First-principles data

formula & space group & system & theory & remark & result \\
\hline
the (41-52) twin boundary in WC-type MoP & - & - & LAK + Landauer transport & the same calculation in r2SCAN missed its lab check on pure metals' clean boundaries & areal resistance 2.90 fΩ m²; mean electron reflectance 64.1 %; specific Landauer conductance (per unit area) 0.2207 ×10¹⁵ S/m² \\
V_O + H near the interface of a-SiO$_2$ on a-InGaZnO$_4$ & - & 0.3 Å into the amorphous SiO2 from interface 1 & HSE06 hybrid DFT & one site in one model; not checked against measurements & hydrogen binding energy (positive when bound, relative to the free atom) for a charge-conserving reaction at q = +1 3.82 eV \\
4H-SiC & P63mc & Cd on C's site, on the 2b site with 4 Si neighbours at a mean 1.88 Å & HSE06 hybrid DFT & - & r$_{min}$(Cd–Si), charge state q = +1 2.26 Å; cadmium displacement from the lattice site in the +1 charge state 0.11 Å; r$_{min}$(Cd–Si), charge state q = 0 2.26 Å; cadmium displacement from the lattice site in the 0 charge state 0.08 Å; r$_{min}$(Cd–Si), charge state q = -1 2.25 Å; cadmium displacement from the lattice site in the -1 charge state 0.06 Å \\
α-SiO$_2$(0001) (quartz) with 9.7 geminal Si–OH groups per nm² & - & Hf atom (in Cl3Hf; bonded to 3 Cl, and to 2 O of the surface) of the adsorbed product of the step O-H* + HfCl4 → O-HfCl3* + HCl, coverage 0.70 per nm² & r2SCAN ΔSCF on r2SCAN+rVV10 geometries & its lab check passed, but had no case like this; its calibration, in a metal, may not carry over; the product may have lower forms; less sure for a transition metal in a compound & Hf 4f7/2 core ionization energy (relative to the vacuum level of the surface with no adsorbate, calibrated using one experimental peak) 23.13 eV \\
cubic Al & #225 & Be_Al at the (111) intrinsic stacking fault & r2SCAN (VASP) & this method missed its lab check & change in fault energy per 1% of sites, estimated for a dilute random solid solution 3.0 mJ/m² \\
an isolated pair of neutral Ni and Sr atoms & - & lowest electronic state found, positive if the Sr end is positive & scalar-relativistic r2SCAN & - & dipole at 2 Å internuclear separation 4.66 D \\
clean Si(001)-2×1 & - & reaction NH3(g) → NH2* + H* (dissociative adsorption) at facing atoms of two dimer rows (bare Si and bare Si), 2.36 nm² cell & r2SCAN+rVV10 & - & ZPE(TS) − ZPE(adsorbed reactants) -0.20 eV; vibrational zero-point contribution to the saddle-point energy relative to the reactants at infinite separation -0.06 eV; zero-point energy correction to the adsorption energy before reaction 0.15 eV \\
hydroxylated monoclinic HfO$_2$($\bar{1}$11) surface with terminal and bridging OH densities of 2.3 and 2.3 nm⁻², respectively & - & reaction O-H* + Hf(NEtMe)4 → O-Hf(NEtMe)3* + HNEtMe (first ligand exchange), 1.31 nm² cell & transition-state theory on HSE06-D3(BJ)//r2SCAN+rVV10 & r2SCAN+rVV10 missed its lab check on barriers; a lower path may exist & log10 of the rate coefficient in s⁻¹ for crossing the barrier out of the adsorbed state at 100 °C 11.3; log10 of the rate coefficient in s⁻¹ for crossing the barrier out of the adsorbed state at 200 °C 11.6; log10 of the rate coefficient in s⁻¹ for crossing the barrier out of the adsorbed state at 300 °C 11.8; log10 of the rate coefficient in s⁻¹ for crossing the barrier out of the adsorbed state at 400 °C 11.9 \\
rock-salt MgO & - & point defect $\mathrm{B_{Mg}}$, charge 0, spin 1/2, about C3v symmetry, nucleus: O with 6 Mg at 2.04 to 2.13 Å, 4.18 Å from the atom with the most spin, mean of 6 alike & DD-PBE0 on HSE06 geometries & - & ¹⁷O isotropic hyperfine coupling constant -4.18 MHz; anisotropic ¹⁷O hyperfine coupling constant b (A∥ = a + 2b) -0.33 MHz; eQV_zz/h at the ¹⁷O nucleus -0.23 MHz; Voronoi spin population of the atom 0.002 electrons \\
surface reaction MoOCl$_4$(ads) → MoOCl$_3$(ads) + Cl(ads) on the Mo/N-terminated (001) plane of β-Mo$_2$N & - & - & RPBE//rev-vdW-DF2 & this method puts whole depositions too far uphill & surface reaction energy ΔE, each adsorbate in its own cell -0.76 eV \\
bare Mo(110) & - & H2O adsorbed on a full inhibitor layer of bis(dimethylamino)dimethylsilane (bound by SiMe2(NMe2)2 → SiC6H17N2* + ½ H2; 2.0 per nm²), 1.54 nm² cell & r2SCAN+rVV10 & this method missed its lab check on layers' densities and losses; includes a rearrangement of the surface & energy of molecular adsorption, with negative values meaning bound -0.40 eV \\
aqueous [Ta(C2O4)(OH)4]⁻ & - & distorted octahedral, singlet, ligand bound by 2 carboxyl O; ligand, in any protonation state: oxalate & B3LYP-D4/C-PCM with no outer waters & - & highest ν$_{harm}$ 3832 1/cm \\
elementary step CH$_3$C(CH)NCCH$_2$* + * → CH$_3$CCH* + CH$_2$CN* on Si-terminated CoSi$_2$(111) & - & - & harmonic transition-state theory on r2SCAN+rVV10//rev-vdW-DF2 & the same calculation in rev-vdW-DF2 missed its lab check on barriers & log10 of the rate constant of the forward reaction in s⁻¹ at 200 °C 0.8; log10 of the rate constant of the forward reaction in s⁻¹ at 300 °C 2.9; log10 of the rate constant of the forward reaction in s⁻¹ at 400 °C 4.4; log10 of the reverse rate constant in s⁻¹ at 300 °C, per site at unit coverages 2.3 \\
bare Ta(110) surface & - & ordered monolayer of the carboxylic acid C5H10O2 (R-COOH → RCOO* + ½ H2, R = butyl), 4.35 molecules per nm², 1 per cell & optB88-vdW on rev-vdW-DF2 geometries & not checked against measurements; a carboxylate has bent over, and binds through its carbon too & monolayer formation energy per molecule from the uncoated substrate and the vapor (negative values favorable) -3.71 eV \\
amorphous InGaZnO$_4$ & - & O atom (neighbours Ga at 1.95 Å (which has 4 O), In at 2.15 Å (5 O), In at 2.20 Å (5 O), In at 2.31 Å (5 O)), defect-free, quenched sample 1, 1 eV broadening, energy scale calibrated to ZnO's measured peak & r2SCAN with a full core hole & such values missed their lab check; a learned potential made the glass & rising-edge energy at 0.25 Mb in the O K-edge absorption spectrum 532.15 eV; O K-edge XAS intensity-weighted average energy (IWAE, 528–548 eV) 538.49 eV; O K-edge XANES peak energy (peak 1 of 3) 533.6 eV; hν at the 2nd of 3 O K-edge absorption maxima 541.7 eV; O K-edge XANES peak position (peak 3 of 3) 545.6 eV \\
the reaction Ta(CH3)Cl4* + H* → TaCl4* + CH4* on Al-terminated Al3Ta(110) & - & - & rev-vdW-DF2 & this method missed its lab check; a lower minimum lies just before the saddle & barrier height from the separately adsorbed reactants 0.42 eV \\